Relaxed structures from a DFT study of interstitial Ar at the 30° Shockley partial in Si (Fd-3m)

They can include metastable forms and reference structures, such as a clean host or a free molecule. Learned potentials proposed many of the starting structures, and made any amorphous part.

The defect in the perfect supercell (ArSi576, charge -1), relaxed in r2SCAN:
577
Lattice="20.0042 -18.8602 0 20.0042 18.8602 0 0 0 15.3993" pbc="T T T"
Si 19.997 -16.505 0.001
Si 22.218 -15.721 0.002
Si 15.554 -13.359 0
Si 22.194 -13.362 0.012
Si 17.775 -12.574 0
Si 24.406 -12.574 0.021
Si 11.113 -10.215 -0.001
Si 17.777 -10.218 0
Si 24.424 -10.214 0.009
Si 13.335 -9.431 -0.001
Si 19.998 -9.43 0.001
Si 26.634 -9.404 0.019
Si 13.336 -7.075 -0.001
Si 20.002 -7.073 0
Si 26.662 -7.05 0.008
Si 8.891 -6.288 0
Si 15.559 -6.291 -0.001
Si 22.224 -6.285 0
Si 28.88 -6.244 0.022
Si 8.891 -3.931 0
Si 15.561 -3.935 -0.001
Si 22.226 -3.928 0
Si 28.886 -3.896 0.012
Si 35.568 -3.918 0.001
Si 4.442 -3.151 0
Si 11.114 -3.147 -0.001
Si 17.783 -3.146 -0.001
Si 24.447 -3.137 0.001
Si 31.118 -3.132 0.002
Si 4.437 -0.796 0
Si 11.115 -0.791 -0.001
Si 17.784 -0.789 0
Si 24.449 -0.781 0
Si 31.117 -0.777 0.001
Si 37.785 -0.783 0.001
Si -0.003 -0.001 0.001
Si 6.659 -0.015 0
Si 13.343 -0.017 0.005
Si 20.006 0 0
Si 26.67 0.008 0
Si 33.34 0.006 0.001
Si 6.651 2.338 0.003
Si 13.349 2.336 0.009
Si 20.008 2.357 0
Si 26.672 2.364 0
Si 33.339 2.362 0
Si 8.879 3.101 0.018
Si 15.568 3.137 0.003
Si 22.229 3.145 0
Si 28.894 3.147 0
Si 35.561 3.145 0
Si 15.583 5.495 0.01
Si 22.232 5.503 0
Si 28.895 5.503 -0.001
Si 17.799 6.286 0.006
Si 24.453 6.29 -0.001
Si 31.117 6.288 -0.001
Si 17.786 8.644 0
Si 24.451 8.646 -0.001
Si 20.007 9.43 0
Si 26.673 9.431 -0.001
Si 13.37 9.455 0.019
Si 13.347 11.81 0.003
Si 20.005 11.787 0
Si 26.673 11.788 0
Si 15.568 12.586 0.001
Si 22.226 12.571 0
Si 22.224 14.927 0
Si 17.785 15.721 0.001
Si 8.848 5.44 0.068
Si 11.203 6.223 0.148
Si 11.155 8.705 0.069
Si 18.886 -15.719 1.926
Si 18.876 -13.362 1.929
Si 25.538 -13.364 1.934
Si 14.443 -12.574 1.924
Si 21.092 -12.574 1.934
Si 14.445 -10.217 1.924
Si 21.101 -10.216 1.93
Si 27.783 -10.216 1.92
Si 10.002 -9.43 1.924
Si 16.667 -9.433 1.924
Si 23.321 -9.428 1.933
Si 10.002 -7.074 1.924
Si 16.67 -7.077 1.923
Si 23.333 -7.069 1.927
Si 30.001 -7.049 1.935
Si 12.225 -6.29 1.924
Si 18.892 -6.288 1.924
Si 25.553 -6.272 1.932
Si 32.23 -6.277 1.928
Si 5.557 -3.932 1.925
Si 12.226 -3.934 1.924
Si 18.894 -3.931 1.924
Si 25.556 -3.916 1.93
Si 32.229 -3.921 1.927
Si 14.451 -3.154 1.926
Si 7.78 -3.148 1.925
Si 21.115 -3.143 1.924
Si 27.775 -3.121 1.935
Si 34.452 -3.139 1.926
Si 1.109 -0.788 1.926
Si 7.779 -0.791 1.926
Si 14.454 -0.799 1.928
Si 21.117 -0.786 1.924
Si 27.779 -0.768 1.93
Si 34.45 -0.782 1.926
Si 3.331 -0.004 1.926
Si 10.007 -0.016 1.931
Si 16.674 -0.005 1.926
Si 23.338 0.003 1.925
Si 30.005 0.007 1.926
Si 36.672 0.001 1.926
Si 10.008 2.337 1.938
Si 3.327 2.354 1.927
Si 16.678 2.352 1.927
Si 23.34 2.36 1.924
Si 30.005 2.363 1.925
Si 36.669 2.357 1.926
Si 5.548 3.138 1.928
Si 12.241 3.103 1.945
Si 18.899 3.142 1.926
Si 25.561 3.149 1.924
Si 32.227 3.146 1.925
Si 18.908 5.5 1.929
Si 25.564 5.505 1.923
Si 32.226 5.503 1.924
Si 14.491 6.285 1.945
Si 21.126 6.288 1.926
Si 27.785 6.289 1.924
Si 14.468 8.646 1.938
Si 21.12 8.645 1.924
Si 27.785 8.646 1.924
Si 16.686 9.431 1.931
Si 23.341 9.432 1.924
Si 16.674 11.79 1.926
Si 23.339 11.788 1.925
Si 18.896 12.575 1.926
Si 25.562 12.572 1.925
Si 18.894 14.932 1.926
Si 21.116 15.716 1.926
Si 30.005 -9.403 1.958
Si 12.297 5.45 2.029
Si 7.754 6.278 1.956
Si 11.112 -10.216 3.849
Si 24.445 -10.215 3.85
Si 13.334 -9.432 3.848
Si 26.671 -9.429 3.847
Si 13.336 -7.076 3.848
Si 8.892 -6.289 3.85
Si 15.56 -6.294 3.848
Si 15.563 -3.94 3.848
Si 4.446 -3.144 3.85
Si 17.783 -3.147 3.849
Si 4.445 -0.787 3.85
Si 17.787 -0.791 3.849
Si 37.783 -0.786 3.85
Si 6.668 -0.003 3.85
Si 20.007 -0.001 3.849
Si 20.011 2.356 3.849
Si 22.231 3.146 3.849
Si 28.894 3.148 3.85
Si 22.238 5.502 3.849
Si 28.894 5.504 3.849
Si 24.457 6.291 3.849
Si 31.116 6.288 3.849
Si 24.453 8.647 3.849
Si 26.675 9.431 3.849
Si 26.673 11.787 3.85
Si 17.781 15.717 3.85
Si 19.999 -16.504 3.85
Si 22.22 -15.719 3.851
Si 15.549 -13.36 3.851
Si 22.212 -13.361 3.853
Si 17.768 -12.575 3.852
Si 24.433 -12.574 3.856
Si 17.774 -10.218 3.851
Si 19.995 -9.43 3.853
Si 20.001 -7.072 3.85
Si 26.669 -7.069 3.85
Si 22.223 -6.285 3.851
Si 28.888 -6.27 3.856
Si 8.892 -3.933 3.85
Si 22.225 -3.927 3.85
Si 28.89 -3.914 3.854
Si 35.563 -3.928 3.85
Si 11.116 -3.154 3.852
Si 24.445 -3.136 3.853
Si 31.115 -3.137 3.851
Si 11.119 -0.8 3.854
Si 24.448 -0.779 3.851
Si 31.115 -0.78 3.85
Si 13.346 -0.024 3.857
Si 26.667 0.013 3.853
Si 33.338 0.003 3.85
Si 13.351 2.328 3.864
Si 6.666 2.355 3.851
Si 26.67 2.367 3.851
Si 33.337 2.359 3.85
Si 8.891 3.137 3.853
Si 15.568 3.137 3.853
Si 35.558 3.143 3.85
Si 8.891 5.495 3.861
Si 15.591 5.497 3.864
Si 11.115 6.286 3.873
Si 17.807 6.286 3.858
Si 11.118 8.646 3.862
Si 17.796 8.645 3.855
Si 13.341 9.432 3.853
Si 20.015 9.432 3.852
Si 13.337 11.791 3.851
Si 20.008 11.789 3.85
Si 15.56 12.575 3.85
Si 22.23 12.575 3.85
Si 22.228 14.932 3.85
Si 20.001 18.859 3.85
Si 18.887 -15.718 5.774
Si 18.881 -13.361 5.774
Si 25.555 -13.36 5.775
Si 14.439 -12.574 5.774
Si 21.101 -12.574 5.774
Si 14.442 -10.217 5.774
Si 21.111 -10.216 5.774
Si 27.781 -10.215 5.775
Si 10.002 -9.431 5.774
Si 16.664 -9.433 5.774
Si 23.334 -9.429 5.775
Si 30.005 -9.427 5.775
Si 10.002 -7.075 5.774
Si 16.669 -7.077 5.774
Si 23.335 -7.071 5.774
Si 30.004 -7.067 5.775
Si 12.226 -6.294 5.774
Si 18.89 -6.287 5.774
Si 25.558 -6.284 5.775
Si 32.228 -6.284 5.775
Si 5.558 -3.93 5.774
Si 12.229 -3.94 5.774
Si 18.893 -3.931 5.774
Si 25.558 -3.925 5.774
Si 32.227 -3.926 5.774
Si 14.454 -3.162 5.774
Si 7.781 -3.146 5.774
Si 21.114 -3.142 5.774
Si 27.777 -3.129 5.775
Si 34.45 -3.142 5.774
Si 1.11 -0.786 5.774
Si 7.78 -0.789 5.774
Si 14.46 -0.81 5.774
Si 21.116 -0.785 5.774
Si 27.779 -0.774 5.775
Si 34.449 -0.785 5.774
Si 3.333 -0.001 5.774
Si 10.005 -0.008 5.774
Si 16.677 -0.008 5.774
Si 23.337 0.006 5.775
Si 30.004 0.006 5.774
Si 36.672 0 5.774
Si 10.005 2.35 5.775
Si 3.331 2.356 5.774
Si 16.681 2.35 5.775
Si 23.34 2.362 5.775
Si 30.004 2.362 5.775
Si 36.67 2.357 5.774
Si 5.554 3.142 5.775
Si 12.229 3.134 5.775
Si 18.902 3.14 5.775
Si 32.226 3.145 5.774
Si 25.56 3.152 5.775
Si 12.233 5.495 5.775
Si 18.919 5.498 5.775
Si 25.564 5.507 5.775
Si 32.223 5.502 5.774
Si 7.777 6.286 5.774
Si 14.458 6.286 5.775
Si 21.135 6.289 5.775
Si 27.786 6.289 5.774
Si 14.455 8.645 5.775
Si 21.127 8.646 5.775
Si 27.784 8.646 5.774
Si 16.678 9.431 5.775
Si 23.346 9.433 5.775
Si 16.673 11.789 5.775
Si 23.341 11.789 5.774
Si 18.895 12.574 5.775
Si 25.563 12.574 5.774
Si 18.893 14.932 5.774
Si 21.116 15.717 5.774
Si 19.999 -16.504 7.698
Si 22.22 -15.718 7.698
Si 15.549 -13.36 7.698
Si 22.212 -13.361 7.695
Si 17.768 -12.575 7.696
Si 24.432 -12.574 7.693
Si 11.112 -10.216 7.7
Si 17.774 -10.218 7.697
Si 24.446 -10.215 7.699
Si 13.334 -9.432 7.7
Si 19.995 -9.43 7.696
Si 26.671 -9.43 7.704
Si 13.336 -7.076 7.7
Si 20.001 -7.072 7.699
Si 26.67 -7.07 7.699
Si 8.892 -6.289 7.699
Si 15.56 -6.295 7.7
Si 22.223 -6.285 7.698
Si 28.889 -6.271 7.694
Si 8.892 -3.933 7.699
Si 15.563 -3.94 7.7
Si 22.225 -3.927 7.699
Si 28.89 -3.915 7.695
Si 35.563 -3.928 7.699
Si 11.116 -3.154 7.697
Si 4.446 -3.144 7.699
Si 17.783 -3.147 7.7
Si 24.445 -3.136 7.696
Si 31.115 -3.137 7.698
Si 4.445 -0.787 7.699
Si 11.119 -0.8 7.695
Si 17.786 -0.791 7.7
Si 24.448 -0.779 7.698
Si 31.115 -0.78 7.699
Si 37.783 -0.786 7.699
Si 6.668 -0.003 7.699
Si 13.346 -0.024 7.691
Si 20.007 -0.001 7.7
Si 26.668 0.013 7.697
Si 33.338 0.003 7.699
Si 13.351 2.329 7.686
Si 6.666 2.355 7.699
Si 20.01 2.356 7.7
Si 26.67 2.367 7.699
Si 33.337 2.359 7.699
Si 8.891 3.137 7.696
Si 15.568 3.137 7.696
Si 22.231 3.146 7.7
Si 28.894 3.148 7.699
Si 35.558 3.144 7.699
Si 8.891 5.495 7.688
Si 15.591 5.497 7.685
Si 22.238 5.503 7.701
Si 28.894 5.504 7.7
Si 11.116 6.285 7.677
Si 17.807 6.286 7.691
Si 24.457 6.291 7.701
Si 31.116 6.288 7.7
Si 11.118 8.646 7.689
Si 17.796 8.645 7.695
Si 24.453 8.647 7.701
Si 13.342 9.432 7.696
Si 20.015 9.432 7.697
Si 26.675 9.431 7.7
Si 13.337 11.79 7.699
Si 20.008 11.789 7.699
Si 26.673 11.787 7.699
Si 15.56 12.575 7.699
Si 22.23 12.575 7.699
Si 22.228 14.932 7.699
Si 17.781 15.717 7.699
Si 20.001 18.859 7.699
Si 12.297 5.449 9.522
Si 18.887 -15.719 9.622
Si 18.876 -13.362 9.619
Si 25.538 -13.364 9.614
Si 14.443 -12.573 9.624
Si 21.092 -12.574 9.614
Si 14.445 -10.217 9.624
Si 21.101 -10.216 9.619
Si 27.784 -10.217 9.63
Si 10.002 -9.43 9.625
Si 16.667 -9.433 9.624
Si 23.321 -9.428 9.616
Si 30.006 -9.404 9.594
Si 10.002 -7.074 9.625
Si 16.67 -7.077 9.625
Si 23.333 -7.069 9.622
Si 30.002 -7.049 9.615
Si 12.225 -6.29 9.625
Si 18.891 -6.288 9.624
Si 25.553 -6.272 9.617
Si 32.23 -6.277 9.622
Si 5.557 -3.932 9.624
Si 12.226 -3.934 9.625
Si 18.894 -3.931 9.625
Si 25.556 -3.917 9.62
Si 32.229 -3.921 9.622
Si 14.451 -3.154 9.623
Si 7.78 -3.148 9.623
Si 21.115 -3.143 9.624
Si 27.775 -3.121 9.614
Si 34.452 -3.139 9.623
Si 1.109 -0.787 9.623
Si 7.779 -0.791 9.623
Si 14.454 -0.8 9.62
Si 21.117 -0.786 9.625
Si 27.779 -0.769 9.62
Si 34.45 -0.782 9.623
Si 3.331 -0.004 9.623
Si 10.007 -0.017 9.618
Si 16.674 -0.005 9.623
Si 23.338 0.003 9.624
Si 30.005 0.007 9.623
Si 36.672 0.001 9.623
Si 10.008 2.336 9.612
Si 3.327 2.354 9.622
Si 16.678 2.352 9.622
Si 23.34 2.36 9.625
Si 30.005 2.363 9.624
Si 36.669 2.357 9.623
Si 5.549 3.138 9.621
Si 12.241 3.103 9.605
Si 18.899 3.142 9.623
Si 25.561 3.149 9.625
Si 32.227 3.146 9.624
Si 18.908 5.5 9.621
Si 25.564 5.505 9.626
Si 32.226 5.503 9.624
Si 7.755 6.278 9.592
Si 14.491 6.285 9.604
Si 21.126 6.288 9.623
Si 27.785 6.289 9.625
Si 14.468 8.645 9.613
Si 21.12 8.645 9.625
Si 27.785 8.646 9.625
Si 16.686 9.431 9.618
Si 23.341 9.432 9.625
Si 16.674 11.79 9.623
Si 23.339 11.788 9.624
Si 18.896 12.575 9.623
Si 25.562 12.572 9.624
Si 18.894 14.932 9.623
Si 21.116 15.716 9.623
Si 11.204 6.223 11.403
Si 19.997 -16.504 11.547
Si 22.218 -15.721 11.546
Si 15.554 -13.359 11.549
Si 22.194 -13.362 11.536
Si 17.775 -12.574 11.548
Si 24.406 -12.574 11.528
Si 11.113 -10.215 11.549
Si 17.777 -10.218 11.549
Si 24.424 -10.214 11.541
Si 13.335 -9.431 11.549
Si 19.998 -9.43 11.548
Si 26.635 -9.405 11.531
Si 13.336 -7.075 11.549
Si 20.002 -7.073 11.549
Si 26.662 -7.05 11.542
Si 8.891 -6.288 11.549
Si 15.559 -6.291 11.549
Si 22.224 -6.285 11.549
Si 28.88 -6.245 11.528
Si 8.891 -3.931 11.549
Si 15.561 -3.935 11.549
Si 22.226 -3.928 11.549
Si 28.886 -3.896 11.537
Si 35.568 -3.918 11.548
Si 4.442 -3.151 11.548
Si 11.114 -3.147 11.55
Si 17.783 -3.146 11.549
Si 24.447 -3.137 11.548
Si 31.118 -3.133 11.547
Si 4.437 -0.796 11.548
Si 11.115 -0.791 11.549
Si 17.784 -0.789 11.549
Si 24.449 -0.781 11.549
Si 31.117 -0.777 11.548
Si 37.785 -0.783 11.548
Si -0.003 -0.001 11.548
Si 6.659 -0.015 11.549
Si 13.343 -0.017 11.543
Si 20.006 0 11.549
Si 26.67 0.008 11.549
Si 33.34 0.006 11.548
Si 6.651 2.338 11.546
Si 13.349 2.336 11.54
Si 20.008 2.357 11.549
Si 26.672 2.364 11.55
Si 33.339 2.362 11.549
Si 8.879 3.101 11.53
Si 15.567 3.137 11.547
Si 22.229 3.145 11.549
Si 28.894 3.147 11.549
Si 35.561 3.145 11.549
Si 8.85 5.44 11.48
Si 15.583 5.495 11.54
Si 22.232 5.502 11.55
Si 28.895 5.503 11.55
Si 17.799 6.286 11.544
Si 24.453 6.29 11.55
Si 31.117 6.288 11.549
Si 17.785 8.644 11.55
Si 24.451 8.646 11.55
Si 11.155 8.704 11.483
Si 20.007 9.43 11.55
Si 26.673 9.431 11.549
Si 13.37 9.455 11.531
Si 13.348 11.81 11.546
Si 20.005 11.787 11.549
Si 26.673 11.788 11.549
Si 15.569 12.587 11.549
Si 22.226 12.571 11.549
Si 22.224 14.927 11.549
Si 17.785 15.722 11.548
Si 18.891 -15.716 13.474
Si 18.885 -13.359 13.474
Si 25.423 -13.408 13.474
Si 14.444 -12.574 13.474
Si 21.104 -12.573 13.474
Si 14.445 -10.217 13.474
Si 21.107 -10.215 13.474
Si 27.695 -10.157 13.475
Si 10.002 -9.43 13.474
Si 16.667 -9.432 13.474
Si 23.328 -9.428 13.474
Si 30.003 -9.237 13.475
Si 10.002 -7.073 13.474
Si 16.67 -7.076 13.474
Si 23.334 -7.07 13.474
Si 30.005 -6.925 13.475
Si 12.225 -6.289 13.474
Si 18.892 -6.288 13.474
Si 25.555 -6.277 13.475
Si 32.254 -6.247 13.474
Si 5.556 -3.931 13.474
Si 12.226 -3.933 13.474
Si 18.893 -3.931 13.474
Si 25.557 -3.92 13.474
Si 32.243 -3.898 13.474
Si 7.78 -3.146 13.474
Si 14.45 -3.15 13.474
Si 21.115 -3.143 13.474
Si 27.779 -3.131 13.474
Si 34.463 -3.124 13.474
Si 1.1 -0.797 13.474
Si 7.779 -0.789 13.474
Si 14.451 -0.794 13.474
Si 21.116 -0.785 13.474
Si 27.781 -0.776 13.474
Si 34.456 -0.771 13.474
Si 3.32 -0.019 13.474
Si 10.003 0 13.474
Si 16.673 -0.004 13.474
Si 23.338 0.003 13.474
Si 30.005 0.005 13.474
Si 36.678 0.007 13.474
Si 3.309 2.333 13.474
Si 10.003 2.359 13.474
Si 16.675 2.354 13.474
Si 23.339 2.36 13.474
Si 30.005 2.362 13.474
Si 36.674 2.362 13.474
Si 5.527 3.105 13.474
Si 12.248 3.103 13.475
Si 18.897 3.143 13.474
Si 25.561 3.148 13.474
Si 32.228 3.146 13.474
Si 12.307 5.442 13.476
Si 18.901 5.5 13.474
Si 25.563 5.505 13.474
Si 32.227 5.502 13.474
Si 7.599 6.222 13.474
Si 14.492 6.277 13.475
Si 21.121 6.288 13.474
Si 27.785 6.289 13.474
Ar 9.996 7.077 13.476
Si 14.444 8.642 13.475
Si 21.119 8.645 13.474
Si 27.784 8.646 13.474
Si 16.668 9.428 13.475
Si 23.34 9.431 13.474
Si 16.671 11.788 13.474
Si 23.339 11.788 13.474
Si 18.892 12.571 13.474
Si 25.561 12.573 13.474
Si 18.89 14.928 13.474
Si 21.111 15.709 13.474
